Calculated properties

When the reaction O-Zr(NMe2)3* + H2O → O-Zr(NMe2)2(OH)* + HNMe2 (co-reactant's ligand exchange; following O-H* + Zr(NMe2)4 → O-Zr(NMe2)3* + HNMe2; the grafted Zr is bonded to one O and one OH of the surface) on amorphous InGaZnO4 with 6.9×10¹⁴ OH/cm² (1.16 nm² cell) is calculated with rev-vdW-DF2//r2SCAN+rVV10 (remark: not checked against measurements; one patch of a glass that a learned potential made), the E_ads before reaction (negative = bound) is -1.06 eV, the net reaction energy including product desorption, from separated reactants to separated products is -1.03 eV, the ΔE_rxn from the separated reactants to the adsorbed products, prior to desorption is -1.25 eV and the desorption energy of the gas-phase product is 0.21 eV. We ran rev-vdW-DF2 with HSE06 band edges on phosphorus incorporated on the silicon sublattice in alpha-trisilicon tetranitride (on the 6c site with 4 N neighbours at a mean 1.73 Å, with the pure elements as reservoirs) (remark: not checked against measurements) and found that its defect formation enthalpy with the Fermi energy at midgap is 3.00 eV and its preferred defect charge q with the electron chemical potential at mid-gap is 1 e.